SnNbS$_2$ (P6$_3$/mmc), neutral $\mathrm{v_{Sn}}$ defect, in the tin-rich limit by r2SCAN → unrelaxed defect formation energy 0.58 eV, net magnetic moment change Δμ 0.0 Bohr magnetons
CrCoSi (Pnma), neutral Co vacancy, Co-rich by r2SCAN → unrelaxed defect formation energy 2.42 eV
LaAlO$_3$ (I4/mcm), neutral $\mathrm{v_{La}}$ defect, in the lanthanum-rich limit by r2SCAN → unrelaxed defect formation energy 14.87 eV
ordered Ga$_{0.5}$Al$_{0.5}$N (I$\bar{4}$2d), neutral $\mathrm{v_{Ga}}$ defect, in the gallium-rich limit by r2SCAN → unrelaxed defect formation energy 8.02 eV, net magnetic moment change Δμ 3 Bohr magnetons
La$_2$RuAgN (P4/mmm), neutral $\mathrm{v_{Ag}}$ defect, in the silver-rich limit by r2SCAN → unrelaxed defect formation energy 0.66 eV, net magnetic moment change Δμ 0.0 Bohr magnetons
scheelite ScVO$_4$, neutral $\mathrm{Va_{Sc}}$ defect, in the scandium-rich limit by r2SCAN → unrelaxed defect formation energy 15.95 eV, net magnetic moment change Δμ 1 Bohr magnetons
ScRhIrSi2 (I-4m2), neutral Sc vacancy, Sc-rich by r2SCAN → unrelaxed defect formation energy 3.85 eV, net magnetic moment change Δμ 0.0 Bohr magnetons
Sc2W3Si4 (Pnma), neutral W vacancy, site 8d at 0.17 0.62 0.33, W-rich by r2SCAN → unrelaxed defect formation energy 2.17 eV, net magnetic moment change Δμ 0.0 Bohr magnetons
Sr$_2$Ta$_2$O$_7$ (Cmc2$_1$), neutral $\mathrm{v_{Sr}}$ defect, Wyckoff 4a, (x, y, z) = (0, 0.05, 0), Sr-rich chemical potentials by r2SCAN → unrelaxed defect formation energy 10.68 eV
AlRuO4 (P21/c), neutral Al vacancy, Al-rich by r2SCAN → unrelaxed defect formation energy 12.28 eV
ordered Hf$_{0.875}$Zr$_{0.125}$O$_2$ (P1), neutral $\mathrm{v_{Zr}}$ defect, in the zirconium-rich limit by r2SCAN → unrelaxed defect formation energy 18.50 eV, net magnetic moment change Δμ 2 Bohr magnetons
hexagonal GeSb$_2$Te$_4$ (R$\bar{3}$m), neutral $\mathrm{v_{Sb}}$ defect, in the antimony-rich limit by r²SCAN+rVV10 → unrelaxed defect formation energy 1.00 eV
Ac$_4$PtSe$_3$ (Cmmm), neutral $\mathrm{v_{Ac}}$ defect, Wyckoff position 4i (0, 0.25, 0), Ac-rich limit by r²SCAN+rVV10 → unrelaxed defect formation energy 2.80 eV, net magnetic moment change Δμ 0.0 Bohr magnetons
Tb$_7$FeI$_{12}$ (R$\bar{3}$), neutral $\mathrm{v_{Fe}}$ defect, in the iron-rich limit by r²SCAN+rVV10 → unrelaxed defect formation energy 1.48 eV, ΔM$_{tot}$ (excluding 4f moments) 6 Bohr magnetons
NdPdSb (P6$_3$/mmc), neutral $\mathrm{v_{Pd}}$ defect, in the palladium-rich limit by r2SCAN (remark: Another defect let the crystal relax to a form that is 7 meV per atom lower, so the crystal may be unstable, though in a metal so small a gain may come from the sampling of k-points) → unrelaxed defect formation energy 1.08 eV, ΔM$_{tot}$ (excluding 4f moments) 0.0 Bohr magnetons
EuMoO$_4$F (P2$_1$/c), neutral $\mathrm{v_{O}}$ defect, 4e site (0.5, 0.07, 0.66), under O-rich conditions by r2SCAN → unrelaxed defect formation energy 4.02 eV, net magnetic moment change Δμ 2 Bohr magnetons
K3PtH5 (P4/mbm), neutral K vacancy, site 4h at 0.18 0.68 0.5, K-rich by r2SCAN → unrelaxed defect formation energy 3.73 eV
half-Heusler TaCoSn, neutral $\mathrm{v_{Co}}$ defect, in the cobalt-rich limit by r2SCAN → unrelaxed defect formation energy 3.42 eV
BaPdSi (P213), neutral Pd vacancy, Pd-rich by r2SCAN → unrelaxed defect formation energy 2.76 eV, net magnetic moment change Δμ 0.0 Bohr magnetons
ordered Mg$_{0.125}$Cd$_{0.875}$Te (F$\bar{4}$3m), neutral $\mathrm{v_{Mg}}$ defect, in the magnesium-rich limit by r²SCAN+rVV10 → unrelaxed defect formation energy 4.24 eV, net magnetic moment change Δμ 0.0 Bohr magnetons
BaZn$_2$Sb$_2$ (Pnma), neutral $\mathrm{v_{Sb}}$ defect, Wyckoff 4c, x = 0.48, y = 0.25, z = 0.84, antimony-rich by r²SCAN+rVV10 (remark: ends as Zn on Sb's site beside a vacancy of Zn) → unrelaxed defect formation energy 2.91 eV
Ag$_2$VO$_2$(AsO$_4$) (P$\bar{1}$), neutral $\mathrm{Va_{Ag}}$ defect, Wyckoff position 2i (0.11, 0.39, 0.21), Ag-rich limit by r2SCAN → unrelaxed defect formation energy 1.50 eV, net magnetic moment change Δμ 0.9 Bohr magnetons
Fe$_4$Al$_3$ (I4/mmm), neutral $\mathrm{v_{Al}}$ defect, 4e site (0, 0, 0.29), under Al-rich conditions by r2SCAN → unrelaxed defect formation energy 2.31 eV, net magnetic moment change Δμ 1 Bohr magnetons
LaCuOS (P4/nmm), neutral $\mathrm{v_{S}}$ defect, in the sulfur-rich limit by r2SCAN → unrelaxed defect formation energy 3.62 eV, net magnetic moment change Δμ 0.0 Bohr magnetons
BiSb$_7$Te$_{12}$ (C2/m), neutral $\mathrm{v_{Bi}}$ defect, in the bismuth-rich limit by r²SCAN+rVV10 → unrelaxed defect formation energy 1.54 eV
ordered TiGe$_{0.25}$Si$_{1.75}$ (P$\bar{1}$), neutral $\mathrm{v_{Ti}}$ defect, Wyckoff position 2i (0.0, 0.29, 0.45), Ti-rich limit by r2SCAN → unrelaxed defect formation energy 3.21 eV, net magnetic moment change Δμ 0.0 Bohr magnetons
CaPd$_2$Ag$_{10}$ (Fmmm), neutral $\mathrm{v_{Pd}}$ defect, in the palladium-rich limit by r2SCAN → unrelaxed defect formation energy 1.33 eV, net magnetic moment change Δμ 0.0 Bohr magnetons
Sc$_5$SeS$_5$ (C2/m), neutral $\mathrm{v_{S}}$ defect, Wyckoff position 4i (0.17, 0, 0.33), S-rich limit by r2SCAN → unrelaxed defect formation energy 4.66 eV, net magnetic moment change Δμ 0.0 Bohr magnetons
G-phase MnAl$_{12}$, neutral $\mathrm{v_{Mn}}$ defect, in the manganese-rich limit by r2SCAN → unrelaxed defect formation energy 2.62 eV, net magnetic moment change Δμ 1.7 Bohr magnetons
2H-CuAlO$_2$ (P6$_3$/mmc), neutral $\mathrm{v_{Cu}}$ defect, in the copper-rich limit by r2SCAN → unrelaxed defect formation energy 1.50 eV, net magnetic moment change Δμ 1 Bohr magnetons
C15 NbCo2 (Fd-3m), neutral Co vacancy, Co-rich by r2SCAN → unrelaxed defect formation energy 2.33 eV, net magnetic moment change Δμ -0.2 Bohr magnetons
Ti$_3$AlN (Pm$\bar{3}$m), neutral $\mathrm{v_{N}}$ defect, in the nitrogen-rich limit by r2SCAN → unrelaxed defect formation energy 3.83 eV, net magnetic moment change Δμ 0.0 Bohr magnetons